[MACE-MPA-0 (machine-learned potential)] Zr3Ru3VSi2 [P-62m], (10-10) surface, 5.7 Å film: surface energy = 2.41 J/m^2
[LDA (VWN)] MoRu [P-6m2], (11-20) surface, 9.6 Å film (remark: doubtful: it includes the strain energy of another functional's geometry): surface energy = 3.15 J/m^2
[DFT (PBE)] Sb₄Te₃Se₃ [Cm], (010) surface, 4.1 Å thick film (remark: doubtful: it includes the strain energy of another functional's geometry): surface energy = 0.15 J/m^2
[DFT (PBE)] rocksalt NbC [Fm3̄m], (001) surface, 4.5 Å thick film: surface energy = 1.56 J/m^2 [experimental value: NbC (Fm-3m): mean surface energy = 2.35 J/m²]